| Compound | Symmetry | System | Functional | (1+/1-) level relative to the valence band maximum [eV] | (1+/1-) level's depth below the conduction band minimum [eV] |
|---|---|---|---|---|---|
| parawollastonite (CaSiO3) | P21/c | interstitial H | r2SCAN with HSE06 band edges | 4.51 | 2.20 |